{"formula": "wurtzite ZnO", "sg": "P63mc", "case": "Bi on Zn's site, charge +2, spin 1/2, about C3v symmetry, nucleus: Zn with 4 O at 1.93 to 2.08 Å, 2.08 Å from the atom with the most spin, mean of 3 alike", "xc": "HSE06 hybrid DFT", "remark": "the isotropic part lacks core polarization", "isotropic hyperfine coupling constant of ⁶⁷Zn [MHz]": -4.02, "Zn-67 anisotropic HFCC A_dip (A∥ = A_iso + 2A_dip) [MHz]": 0.39}